First-principles data

Co2NiAl2 (R3m) was studied in AM05, where its density of states within about 0.2 eV of the Fermi energy equals 1.048 states/eV per atom, its spin polarisation in the vicinity of the Fermi level equals -60.24 % and its highest spin magnetic moment among all atomic sites equals 1.050 Bohr magnetons. Ga7AsSb6 (I-4m2) was studied in PBEsol, where its cell volume per atom equals 27.7 Å^3/atom.